Calculated properties

| Compound | Space group | System | Theory | Remark | Defect formation enthalpy ΔHf [eV] |
|---|---|---|---|---|---|
| rhombohedral InAlSb2 | R3m, rhombohedral | neutral native indium interstitial, 28-atom supercell, referenced to the pure elements | DFT-PBE | doubtful: it includes the strain energy of another functional's geometry | 1.86 |
| trigonal NbMoCN | P3m1, trigonal | neutral antisite molybdenum on the niobium sublattice, 36-atom supercell, referenced to the pure elements | PET-MAD-S 1.6 (machine-learned potential) | - | 1.43 |
| trigonal InGaAsSb | P3m1, trigonal | neutral arsenic vacancy (next to 1 Ga and 3 In), 32-atom supercell, referenced to the pure elements | DFT-PBEsol | doubtful: it includes the strain energy of another functional's geometry | 2.55 |
| orthorhombic InGaZnO4 (IGZO) | Imma, orthorhombic | neutral antisite zinc on the indium sublattice, 28-atom supercell, referenced to the pure elements | SevenNet-0 (machine-learned potential) | - | 1.49 |